| Compound | Symmetry | Theory | Mixing energy relative to InAlAsSb and InAlPSb in the R3m structure [meV/atom] |
|---|---|---|---|
| ordered In0.5Al0.5As0.125P0.375Sb0.5 | R3m, No. 160 | PBE | 1.213 |